YUC2 [R-3m, rhombohedral] was studied in DFT (r2SCAN), where its net magnetic moment μ equals 0.0 μB per atom.
Rb2ZnSnF6 [Fm-3m, cubic] was studied in DFT (r2SCAN), where its valence-band separation E_v1 − E_v2 equals 2.47 eV.